Relaxed structures from a DFT study of a free-standing (101) film of 6 cation layers cut from tetragonal (P42/nmc) ZrO2; indexed on a 3.6 × 3.6 × 5.2 Å cell, with 2 H2O taken up on each face, doped with 1 Ti for Zr per 45 Å² cell

They can include metastable forms, forms that only their symmetry keeps from distorting, and reference structures, such as a clean host or a free molecule. Many lattices were held, and may come from another functional. Learned potentials proposed many of the starting structures, and made any amorphous part.

A film (8 H, 52 O, 1 Ti and 23 Zr atoms), relaxed in r2SCAN+rVV10:
84
Lattice="7.1895 0 0 3.5947 6.3247 0 0 0 34.4" pbc="T T F"
H 1.808 2.322 7.014
H 5.402 2.322 7.014
O 1.808 1.442 7.397
O 5.402 1.441 7.397
H 3.601 0.093 7.641
H 7.195 0.093 7.64
O 3.604 6.215 8.585
O 7.198 6.215 8.586
O 5.4 3.631 9.002
O 8.995 3.631 9.001
Zr 1.805 1.341 9.4
Zr 5.4 1.341 9.401
Zr 3.603 4.384 9.691
Zr 7.198 4.384 9.692
O 3.603 2.131 10.11
O 7.198 2.132 10.107
O 5.4 5.818 10.476
O 8.995 5.817 10.476
O 3.604 4.306 11.69
O 7.198 4.306 11.69
O 1.805 1.618 12.035
O 5.401 1.618 12.035
Zr 5.4 5.666 12.538
Zr 8.994 5.665 12.538
Zr 3.602 2.425 12.626
Zr 7.197 2.425 12.63
O 3.603 0.154 13.16
O 7.197 0.151 13.163
O 5.401 3.795 13.485
O 8.996 3.795 13.485
O 3.604 2.306 14.669
O 7.198 2.305 14.669
O 5.403 5.932 14.984
O 8.992 5.932 14.984
Zr 5.399 3.632 15.538
Zr 8.998 3.632 15.538
Zr 3.603 0.436 15.588
Zr 7.197 0.431 15.591
O 3.604 4.47 16.136
O 7.198 4.461 16.154
O 1.806 1.762 16.462
O 5.402 1.762 16.462
O 3.604 0.285 17.641
O 7.199 0.282 17.644
O 5.393 3.905 17.957
O 9.004 3.905 17.957
Zr 1.803 1.614 18.517
Zr 5.404 1.614 18.517
Zr 7.199 4.734 18.542
Zr 3.604 4.74 18.582
O 3.604 2.431 19.132
O 7.199 2.45 19.103
O 5.393 6.064 19.432
O 9.004 6.064 19.432
O 3.604 4.571 20.64
O 7.199 4.575 20.603
O 1.772 1.9 20.951
O 5.436 1.9 20.95
Zr 5.434 5.93 21.47
Zr 8.965 5.93 21.47
Zr 3.604 2.684 21.568
Zr 7.199 2.736 21.595
O 3.605 0.47 21.934
O 7.199 0.377 22.126
O 5.48 4.069 22.432
O 8.917 4.07 22.432
O 3.604 2.599 23.594
O 7.199 2.434 23.72
O 1.829 0.063 23.925
O 5.381 0.062 23.926
Ti 7.199 0.566 24.207
Zr 5.392 4.012 24.445
Zr 9.008 4.014 24.445
Zr 3.604 0.828 24.867
O 3.606 4.923 24.917
O 7.199 4.784 24.995
O 2.164 2.411 25.694
O 5.046 2.41 25.693
O 7.201 1.018 26.091
H 1.402 1.972 26.136
H 5.808 1.97 26.136
H 7.202 0.244 26.664
O 3.603 0.358 26.788
H 3.603 1.112 27.386

A film (8 H, 52 O, 1 Ti and 23 Zr atoms), relaxed in r2SCAN+rVV10:
84
Lattice="7.1895 0 0 3.5947 6.3247 0 0 0 34" pbc="T T F"
H 1.812 2.347 7.02
H 5.407 2.354 7.019
O 1.813 1.467 7.402
O 5.407 1.471 7.397
H 3.601 0.122 7.642
H 7.204 0.123 7.641
O 3.605 6.242 8.586
O 7.205 6.242 8.586
O 5.406 3.658 9.002
O 9.001 3.656 9.004
Zr 1.811 1.368 9.407
Zr 5.406 1.367 9.4
Zr 3.609 4.411 9.69
Zr 7.204 4.411 9.691
O 3.609 2.158 10.112
O 7.202 2.158 10.109
O 5.403 5.842 10.476
O 8.998 5.843 10.476
O 3.607 4.332 11.688
O 7.201 4.332 11.689
O 1.809 1.642 12.028
O 5.405 1.64 12.032
Zr 5.403 5.687 12.538
Zr 8.997 5.688 12.538
Zr 3.608 2.449 12.62
Zr 7.203 2.449 12.624
O 3.605 0.178 13.158
O 7.201 0.175 13.161
O 5.402 3.815 13.479
O 8.998 3.815 13.478
O 3.605 2.328 14.663
O 7.2 2.327 14.663
O 5.405 5.951 14.975
O 8.994 5.951 14.975
Zr 5.399 3.651 15.532
Zr 8.999 3.651 15.532
Zr 3.605 0.457 15.579
Zr 7.2 0.452 15.581
O 3.604 4.49 16.129
O 7.199 4.482 16.145
O 1.807 1.779 16.451
O 5.403 1.779 16.451
O 3.605 0.304 17.631
O 7.2 0.301 17.633
O 5.393 3.92 17.944
O 9.003 3.92 17.944
Zr 1.801 1.629 18.505
Zr 5.403 1.63 18.505
Zr 7.198 4.751 18.528
Zr 3.603 4.757 18.567
O 3.602 2.447 19.12
O 7.197 2.466 19.093
O 5.391 6.078 19.417
O 9.006 6.078 19.417
O 3.603 4.586 20.624
O 7.198 4.593 20.586
O 1.772 1.911 20.934
O 5.434 1.911 20.934
Zr 3.602 2.698 21.546
Zr 5.431 5.947 21.455
Zr 8.964 5.947 21.454
Zr 7.197 2.751 21.576
O 3.603 0.484 21.928
O 7.197 0.386 22.116
O 5.486 4.085 22.409
O 8.908 4.085 22.409
O 3.603 2.63 23.571
O 7.197 2.446 23.695
O 1.831 0.066 23.923
O 5.374 0.065 23.924
Ti 7.197 0.582 24.213
Zr 5.385 4.02 24.419
Zr 9.011 4.021 24.419
Zr 3.602 0.845 24.861
O 3.603 4.933 24.902
O 7.197 4.77 25.03
O 2.164 2.415 25.651
O 5.041 2.415 25.651
O 7.197 1.018 26.088
H 1.447 1.99 26.167
H 5.756 1.99 26.168
H 7.198 0.253 26.672
O 3.603 0.416 26.797
H 7.197 5.797 26.981

A film (8 H, 52 O, 1 Ti and 23 Zr atoms), relaxed in r2SCAN+rVV10:
84
Lattice="7.1895 0 0 3.5947 6.3247 0 0 0 33.9" pbc="T T F"
H 1.815 2.402 6.985
H 5.41 2.382 6.987
O 1.817 1.517 7.356
O 5.412 1.505 7.375
H 3.63 0.165 7.606
H 7.201 0.166 7.607
O 7.2 6.283 8.55
O 3.624 6.284 8.551
O 5.414 3.696 8.971
O 9.008 3.7 8.962
Zr 1.82 1.405 9.358
Zr 5.414 1.41 9.381
Zr 3.617 4.453 9.654
Zr 7.212 4.453 9.654
O 3.612 2.2 10.075
O 7.216 2.2 10.077
O 5.413 5.885 10.443
O 9.006 5.88 10.437
O 3.614 4.374 11.652
O 7.211 4.375 11.653
O 1.818 1.676 12.002
O 5.413 1.684 11.983
Zr 5.414 5.73 12.51
Zr 9.007 5.719 12.5
Zr 3.614 2.49 12.585
Zr 7.212 2.491 12.581
O 3.623 0.218 13.125
O 7.203 0.216 13.127
O 5.41 3.846 13.437
O 9.008 3.856 13.443
O 3.596 2.369 14.629
O 7.228 2.368 14.624
O 5.413 6.004 14.92
O 9.007 5.969 14.937
Zr 3.627 0.49 15.536
Zr 7.2 0.492 15.527
Zr 5.41 3.67 15.489
Zr 9.007 3.687 15.509
O 3.633 4.534 16.096
O 7.189 4.529 16.088
O 1.815 1.781 16.419
O 5.413 1.814 16.387
O 3.727 0.33 17.603
O 7.106 0.345 17.603
O 5.407 3.883 17.9
O 9.006 3.999 17.852
Zr 1.791 1.627 18.454
Zr 5.415 1.617 18.488
Zr 3.635 4.782 18.484
Zr 7.184 4.775 18.482
O 3.551 2.478 19.046
O 7.251 2.51 19.058
O 5.4 6.109 19.282
O 9.032 6.018 19.517
O 3.891 4.567 20.511
O 7.006 4.642 20.511
O 5.416 1.972 20.715
O 1.783 1.768 20.912
Zr 3.602 2.72 21.315
Zr 7.194 2.769 21.415
Zr 5.392 5.878 21.43
Ti 8.919 5.935 21.386
O 6.956 0.273 22.035
O 3.748 0.448 21.973
O 8.95 4.178 22.064
O 5.548 3.972 22.403
O 3.426 2.681 23.341
O 7.562 2.41 23.415
O 5.421 6.284 23.732
O 8.756 5.961 23.994
Zr 8.924 3.876 24.226
Zr 3.565 0.918 24.344
Zr 6.994 0.552 24.361
Zr 5.333 3.849 24.385
O 3.601 4.78 24.871
O 5.368 1.92 24.956
O 7.118 4.257 25.235
O 2.355 2.345 25.535
H 1.631 1.925 26.064
H 7.031 5.401 26.137
O 7.627 0.85 26.309
O 3.368 0.074 26.41
H 2.488 0.23 26.79
H 6.963 1.193 26.915

A film (8 H, 52 O, 1 Ti and 23 Zr atoms), relaxed in r2SCAN+rVV10:
84
Lattice="7.1895 0 0 3.5947 6.3247 0 0 0 34" pbc="T T F"
H 1.846 2.363 7.019
H 5.438 2.351 7.022
O 1.843 1.48 7.395
O 5.436 1.472 7.407
H 3.646 0.133 7.643
H 7.222 0.132 7.642
O 3.644 6.25 8.586
O 7.229 6.251 8.588
O 5.436 3.664 9.006
O 9.031 3.666 9
Zr 1.842 1.373 9.398
Zr 5.436 1.375 9.412
Zr 3.638 4.42 9.69
Zr 7.234 4.419 9.689
O 3.636 2.166 10.112
O 7.236 2.166 10.111
O 5.434 5.85 10.476
O 9.033 5.848 10.476
O 3.637 4.34 11.69
O 7.236 4.34 11.686
O 1.841 1.646 12.032
O 5.437 1.648 12.023
Zr 5.435 5.694 12.538
Zr 9.033 5.69 12.541
Zr 3.639 2.455 12.619
Zr 7.233 2.457 12.616
O 3.639 0.184 13.152
O 7.233 0.183 13.165
O 5.439 3.82 13.473
O 9.029 3.818 13.48
O 3.647 2.334 14.662
O 7.229 2.336 14.657
O 5.439 5.952 14.97
O 9.027 5.956 14.969
Zr 5.44 3.649 15.528
Zr 9.024 3.65 15.537
Zr 3.638 0.46 15.567
Zr 7.234 0.462 15.576
O 3.637 4.5 16.111
O 7.232 4.482 16.16
O 1.829 1.777 16.442
O 5.455 1.776 16.449
O 3.641 0.316 17.602
O 7.241 0.301 17.657
O 5.416 3.911 17.925
O 9.048 3.919 17.939
Zr 1.861 1.603 18.512
Zr 5.428 1.622 18.506
Zr 3.639 4.751 18.497
Zr 7.216 4.753 18.559
O 7.237 2.478 19.029
O 3.645 2.432 19.171
O 5.57 6.077 19.427
O 8.92 6.067 19.423
O 3.709 4.685 20.504
O 7.116 4.439 20.683
O 1.748 1.923 20.845
O 5.55 1.988 20.912
Ti 7.27 2.674 21.308
Zr 3.609 2.76 21.51
Zr 5.433 5.885 21.5
Zr 9.1 5.945 21.456
O 3.681 0.428 21.963
O 7.256 0.494 22.073
O 9.233 4.104 22.228
O 5.058 4.105 22.49
O 7.297 2.792 23.205
O 3.232 2.383 23.526
O 9.149 6.075 23.832
O 5.402 6.284 23.942
Zr 7.214 1.002 24.245
Zr 9.081 3.921 24.269
Zr 5.454 3.965 24.44
Zr 3.779 0.631 24.498
O 5.475 2.021 24.976
O 7.25 4.795 24.974
O 3.631 4.373 25.261
O 8.438 2.315 25.485
H 1.859 1.873 26.113
H 3.43 5.55 26.185
O 7.059 0.221 26.4
O 3.346 0.872 26.455
H 6.238 0.523 26.808
H 3.038 0.129 26.981

A film (8 H, 52 O, 1 Ti and 23 Zr atoms), relaxed in r2SCAN+rVV10:
84
Lattice="7.1895 0 0 3.5947 6.3247 0 0 0 34" pbc="T T F"
H 5.398 2.335 7.002
H 1.803 2.351 6.99
O 1.799 1.467 7.364
O 5.394 1.456 7.388
H 3.611 0.115 7.619
H 7.168 0.115 7.62
O 3.602 6.234 8.564
O 7.185 6.234 8.564
O 5.393 3.648 8.987
O 8.987 3.652 8.974
Zr 1.797 1.359 9.366
Zr 5.392 1.361 9.394
Zr 3.594 4.403 9.669
Zr 7.191 4.403 9.669
O 3.59 2.151 10.087
O 7.195 2.151 10.087
O 5.392 5.839 10.451
O 8.987 5.833 10.457
O 3.598 4.325 11.667
O 7.188 4.326 11.667
O 1.797 1.633 12.021
O 5.392 1.638 12.001
Zr 5.392 5.684 12.51
Zr 8.987 5.681 12.522
Zr 3.595 2.443 12.603
Zr 7.188 2.443 12.603
O 3.595 0.171 13.139
O 7.189 0.171 13.139
O 5.393 3.813 13.459
O 8.988 3.809 13.458
O 3.609 2.322 14.644
O 7.177 2.322 14.644
O 5.392 5.941 14.951
O 8.987 5.96 14.958
Zr 8.986 3.642 15.512
Zr 5.392 3.653 15.512
Zr 3.584 0.448 15.563
Zr 7.199 0.449 15.563
O 3.588 4.488 16.109
O 7.195 4.488 16.109
O 1.798 1.787 16.423
O 5.393 1.76 16.443
O 3.495 0.297 17.624
O 7.291 0.296 17.624
O 8.987 3.889 17.919
O 5.392 3.955 17.919
Zr 1.797 1.597 18.506
Zr 5.392 1.653 18.474
Zr 3.574 4.75 18.529
Zr 7.21 4.75 18.529
O 3.619 2.453 19.084
O 7.165 2.453 19.084
O 8.987 6.131 19.329
O 5.393 6.031 19.559
O 3.371 4.565 20.532
O 7.415 4.564 20.533
O 1.798 1.941 20.829
O 5.392 1.876 20.976
Zr 8.988 5.933 21.397
Ti 5.393 6.076 21.429
Zr 3.576 2.748 21.471
Zr 7.209 2.747 21.471
O 3.475 0.405 21.956
O 7.31 0.405 21.953
O 5.392 4.288 22.21
O 8.988 4.057 22.404
O 3.708 2.608 23.518
O 7.077 2.609 23.518
O 8.989 6.324 23.832
O 5.392 6.314 24.001
Zr 5.393 4.076 24.247
Zr 8.988 4.07 24.368
Zr 3.61 0.775 24.617
Zr 7.176 0.776 24.622
O 3.587 4.813 25.002
O 7.199 4.815 25
O 1.795 2.237 25.412
O 5.395 2.245 25.434
H 1.804 2.007 26.352
H 5.39 2.085 26.387
O 3.609 0.683 26.62
O 7.173 0.677 26.624
H 3.653 6.125 27.007
H 7.127 6.134 27.01

A film (8 H, 52 O, 1 Ti and 23 Zr atoms), relaxed in r2SCAN+rVV10:
84
Lattice="7.1895 0 0 3.5947 6.3247 0 0 0 34" pbc="T T F"
H 1.807 2.324 6.995
H 5.388 2.329 6.993
O 1.8 1.445 7.382
O 5.396 1.449 7.376
H 3.59 0.098 7.633
H 7.193 0.087 7.619
O 3.594 6.213 8.566
O 7.193 6.223 8.579
O 5.384 3.637 8.99
O 8.999 3.636 8.993
Zr 1.798 1.349 9.386
Zr 5.396 1.348 9.378
Zr 3.597 4.398 9.689
Zr 7.191 4.379 9.677
O 3.598 2.14 10.102
O 7.19 2.132 10.079
O 5.383 5.826 10.465
O 8.998 5.827 10.465
O 3.597 4.312 11.708
O 7.191 4.308 11.654
O 1.812 1.633 12.024
O 5.381 1.632 12.029
Zr 5.397 5.681 12.525
Zr 8.984 5.682 12.524
Zr 3.596 2.429 12.566
Zr 7.191 2.424 12.683
O 7.191 0.191 13.041
O 3.595 0.133 13.233
O 5.512 3.822 13.491
O 8.871 3.822 13.49
O 3.596 2.39 14.572
O 7.192 2.169 14.766
O 5.26 6.027 14.984
O 9.122 6.027 14.983
Ti 7.191 0.401 15.52
Zr 5.371 3.662 15.53
Zr 9.01 3.662 15.53
Zr 3.596 0.515 15.561
O 7.191 4.564 15.998
O 3.596 4.468 16.172
O 2.013 1.835 16.437
O 5.181 1.835 16.437
O 7.191 0.385 17.402
O 3.597 0.289 17.648
O 5.425 3.951 17.89
O 8.957 3.952 17.89
Zr 1.818 1.663 18.445
Zr 5.374 1.663 18.445
Zr 3.596 4.817 18.461
Zr 7.191 4.766 18.5
O 3.596 2.523 19.047
O 7.191 2.445 19.061
O 5.289 6.114 19.345
O 9.094 6.114 19.345
O 7.192 4.641 20.528
O 3.598 4.612 20.55
O 1.809 1.931 20.867
O 5.383 1.931 20.867
Zr 5.382 5.989 21.394
Zr 9 5.989 21.394
Zr 7.191 2.742 21.48
Zr 3.596 2.76 21.479
O 3.596 0.455 21.995
O 7.191 0.483 21.982
O 5.41 4.106 22.328
O 8.975 4.105 22.328
O 3.598 2.601 23.542
O 7.192 2.59 23.542
O 5.386 6.278 23.905
O 8.996 6.278 23.905
Zr 5.396 4.026 24.327
Zr 8.987 4.025 24.327
Zr 3.596 0.742 24.588
Zr 7.191 0.747 24.636
O 3.596 4.777 25.019
O 7.191 4.783 25.009
O 1.784 2.195 25.43
O 5.411 2.195 25.43
H 1.828 1.988 26.374
H 5.367 1.988 26.374
O 7.193 0.63 26.636
O 3.598 0.656 26.596
H 3.597 6.069 27.007
H 7.191 6.105 26.988
